## HfTi₂Mo₉ [Immm, no. 71]
DFT (PBEsol) results
isotropic aggregate VP: 5.893 km s⁻¹
transverse acoustic velocity vT in polycrystalline form: 2.993 km s⁻¹
elastic-constant Debye temperature TD: 399.4 K

## TiAuTl [F-43m, no. 216]
r2SCAN meta-GGA results
isotropic aggregate VP: 3.676 km s⁻¹
transverse acoustic velocity vT in polycrystalline form: 1.727 km s⁻¹
elastic-constant Debye temperature TD: 208.5 K

## NaZnHgGaO₄ [I-4, no. 82]
DFT (PBEsol) results
isotropic aggregate VP: 4.470 km s⁻¹
transverse acoustic velocity vT in polycrystalline form: 2.001 km s⁻¹
elastic-constant Debye temperature TD: 281.1 K

## Sc₃PdGaSn [I4/mmm, no. 139]
DFT (PBEsol) results
isotropic aggregate VP: 4.605 km s⁻¹
transverse acoustic velocity vT in polycrystalline form: 2.326 km s⁻¹
elastic-constant Debye temperature TD: 289.4 K

## FeIr₂ [C2/m, no. 12]
DFT (PBEsol) results
remark: not the ground state
isotropic aggregate VP: 5.181 km s⁻¹
transverse acoustic velocity vT in polycrystalline form: 2.936 km s⁻¹
elastic-constant Debye temperature TD: 413.1 K

## MnFeGa [I4mm, no. 107]
DFT (PBEsol) results
isotropic aggregate VP: 6.395 km s⁻¹
transverse acoustic velocity vT in polycrystalline form: 3.696 km s⁻¹
elastic-constant Debye temperature TD: 544.6 K

## Ra₂ScSbO₆ [Fm-3m, no. 225]
PET-MAD-S 1.6 (machine-learned potential) results
isotropic aggregate VP: 5.514 km s⁻¹
transverse acoustic velocity vT in polycrystalline form: 3.325 km s⁻¹
elastic-constant Debye temperature TD: 447.4 K

## Fe₆Mn₂Co [R-3, no. 148]
DFT (PBEsol) results
isotropic aggregate VP: 6.653 km s⁻¹
transverse acoustic velocity vT in polycrystalline form: 3.590 km s⁻¹
elastic-constant Debye temperature TD: 539.8 K